compound & system & functional & shortest bond from adsorbate N to surface W [Å] & largest change in Si-N bond length on adsorption [Å] & largest change in C-N bond length on adsorption [Å] & largest change in C-H bond length on adsorption [Å] \\
\hline
N-(trimethylsilyl)dimethylamine on clean W(110) & molecular adsorption, coverage 0.88 nm⁻² & r²SCAN+rVV10 & 2.42 & 0.098 & 0.034 & 0.013 \\